First-principles data

compound	symmetry	system	method	remark	workfunction [eV]	observed
corundum-type vanadium trioxide	R3̄c	(101̄1) surface plane, 4.0 Å thin film	DFT (r2SCAN)	-	4.15	V2O3 (R-3c): work function 4.9 eV (photoemission spectroscopy)
TiNb	P4/nmm	(1 1 0) surface plane, 6.9 Å thin film	OFR2	-	4.51	-
Ru₃Ga₂Al	-	(010)-oriented film, film thickness ~13 Å, {110}-oriented with respect to the parent cubic axes	hybrid DFT (HSE06)	-	4.70	-
Hf3Ir3GaGe2	P-62m	(10-10) surface, 11.3 Å film	DFT (r2SCAN)	-	4.12	-
BiSb₃Te₆	Imm2	(1 0 0) surface plane, 8.7 Å thin film	HSE12s	-	4.41	-
TiNb₃CN₃	R3m	(112̄0) surface plane, 4.6 Å thin film	DFT (PBEsol)	-	3.87	-
CoNi	Pnma	(010) surface, 7.9 Å film	HSE03	-	4.27	-
Ti₂Ni	-	(101)-oriented film, slab thickness ca. 14 Å, Miller indices {310} in the underlying cubic lattice, Sc substitution at the outermost Ti positions	vdW-DF3-opt2	-	3.08	-
CoPd	P-6m2	(11-20) surface, 6.6 Å film	DFT (r2SCAN)	-	4.45	-
dihafnium silicide	P6̄2m	(101̄0) surface plane, 6.3 Å thin film	hybrid DFT (HSE06)	-	3.97	-
orthorhombic nickel diselenide	-	(0 0 1) surface plane, 5.4 Å thin film	DFT (PBEsol)	-	4.85	-
Pd₃NiSe₈	C2/m	two-dimensional (2D) nanosheet, 2-layer	r2SCAN-L	-	5.04	-
Ba₂PdSn₆	P3̄m1	(101̄0) surface plane, 11.9 Å thin film	DFT (r2SCAN)	doubtful	2.93	-
Ag₂CrO₂	-	(101̄0)-oriented film, around 10 angstroms thick, outermost silver swapped out for copper	DFT (r2SCAN)	-	4.61	-
HfZr₂Cu	P4/mmm	(1 1 0) surface plane, 8.9 Å thin film	mBEEF	-	3.80	-
Y₂Au₂Bi	P4/mbm	(1 0 0) surface plane, 3.9 Å thin film	MS-PBEl	-	4.02	-
YCuP	P6̄m2	(112̄0) surface plane, 7.8 Å thin film	DFT (PBEsol)	-	3.88	-
B19 NbPt	-	(1 0 0) surface plane, 6.9 Å thin film	DFT (r2SCAN)	-	4.75	-
Mg₅Hf₃	P4/mmm	(1 1 0) surface plane, 8.8 Å thin film	DFT (PBEsol)	-	3.73	-
PuGe₃	Pm3̄m	(1 1 1) surface plane, 4.8 Å thin film	PBEsol+SOC	not the ground state	3.49	-
URh₂Ge₂	P4/nmm	(1 0 0) surface plane, 6.2 Å thin film	rVV10	not the ground state; doubtful: the cell's symmetry or starting geometry may have kept it from a lower structure	4.27	-
NiSn₃	P6₃/m	(0001) surface plane, 7.9 Å thin film	hybrid DFT (HSE06)	-	4.10	-
Fe3Ir	Pmmn	(100) surface, 4.0 Å film	hybrid DFT (HSE06)	doubtful: the result may owe much to the strain of another method's geometry	5.09	-
TiTa₂W₄	C2/m	(0 0 1) surface plane, 7.1 Å thin film	optPBE-vdW	-	4.25	-
Mg₂Ti₄CN	P3̄m1	(112̄0) surface plane, 6.1 Å thin film	hybrid DFT (HSE06)	-	3.33	-
NiSbS	P213	(001) surface, 11.7 Å film	DFT-LDA	-	4.83	-
LaPtAuGa₂	P4/nmm	(1 1 0) surface plane, 4.4 Å thin film	hybrid DFT (HSE06)	-	3.34	-
HfZrVN₃	Imm2	(0 1 0) surface plane, 6.7 Å thin film	hybrid DFT (HSE06)	-	2.02	-
PdSeI₂	P1̄	(0 1 0) surface plane, 12.8 Å thin film	DFT (r2SCAN)	-	5.69	-
Zr₄ZnInC₂	P6̄m2	(112̄0) surface plane, 5.0 Å thin film	DFT (r2SCAN)	-	3.32	-
LaY₅Bi₆	C2/m	(0 1 0) surface plane, 20.0 Å thin film	r2SCAN+SOC	-	3.73	-
Rh₈Pt	I4/mmm	(1 1 0) surface plane, 11.4 Å thin film	r2SCAN+SOC	-	5.13	-